DFT results

Ba2InReO6 (barium indium rhenium oxide) (Fm-3m) by r²SCAN → computed bandgap energy 0.00 eV
LaAg4Ga2 (Cmmm) by r²SCAN → V_zz(La) 5.29 ×10²¹ V/m², asymmetry parameter of the electric field gradient at La 0.27, La quadrupolar coupling constant C_Q (absolute value) 26.3 MHz, highest zero-field quadrupole resonance frequency of the La nuclei 5.60 MHz, V_zz(Ga) 1.99 ×10²¹ V/m², asymmetry parameter of the electric field gradient at Ga 0.14
EuBi2O4I (P4/mmm) by r²SCAN → electron effective mass in the ab plane 16 m₀, electron mass parallel to the c-axis 35 m₀
Sc2CoPdC (scandium cobalt palladium carbide) (P4/mmm) by r²SCAN → ε″ (interband, 3 eV) 8.2, ε″ (interband, 5 eV) 8.7
Ti4IrZn3 intermetallic (P4/mmm) by r²SCAN → volume per atom 15.1 Å³ per atom
Na3La2YS6 (sodium lanthanum yttrium sulfide) (C2/m) by r²SCAN → computed E_g^dir 3.03 eV
HfTi2Ni2Pd2As4 (Pm) by r²SCAN → 4d-projected electron count per Pd site in the occupied bands 9.2, mean energy of the filled palladium 4d states measured from the Fermi level -3.83 eV, 4s-projected electron count per As site in the occupied bands 1.6, mean energy of the filled arsenic 4s states measured from the Fermi level -12.20 eV, 4p-projected electron count per As site in the occupied bands 3.8, mean energy of the filled arsenic 4p states measured from the Fermi level -4.34 eV
Zr5Rh4Zn intermetallic (P4/mmm) by r²SCAN → elastic stiffness C11 209 GPa, elastic stiffness C12 153 GPa, elastic stiffness C13 126 GPa, elastic stiffness C33 210 GPa, elastic stiffness C44 39.9 GPa, elastic stiffness C66 45.8 GPa
ordered YPt2Ga0.5Al0.5 (P-3m1) by r²SCAN → width of the photon-energy range with hyperbolic dispersion 0.00 eV, mean imaginary dielectric constant ε₂ due to interband transitions at wavelengths of 800 to 2500 nm 38
C12H10Cl3P (C2/c) by r2SCAN+rVV10 → DOS effective mass m_d* of the conduction band 8.5 m₀, conduction-band effective DOS at 300 K 6.2e+20 cm⁻³, spacing of the two lowest CBs 0.00 eV, hole effective mass m_p* 7.6 m₀, hole density-of-states effective mass 6.1 m₀, effective valence band density of states (300 K) 3.8e+20 cm⁻³
Ca2CuAl (Amm2) by r²SCAN → mean atoms-in-molecules (AIM) charge on Ca 1.31 e, mean atoms-in-molecules (AIM) charge on Cu -2.01 e, mean atoms-in-molecules (AIM) charge on Al -0.61 e
YInS3 (yttrium indium sulfide) (R-3) by r²SCAN → elastic stiffness C15 10.0 GPa
Sc2Al3 intermetallic (Fdd2) by r²SCAN → electronic density of states at the Fermi level N(E_F) 0.72 per eV per atom
Tl3GdBr6 (thallium gadolinium bromide) (P2_1/c) by r2SCAN+rVV10 → volume per atom 34.8 Å³ per atom
Zr6Fe2Ir (Immm) by r²SCAN → magnetic moment 0.00 μ_B/atom
KCaCrCl6 (potassium calcium chromium chloride) (P-31c) by HSE → computed E_g^dir 4.31 eV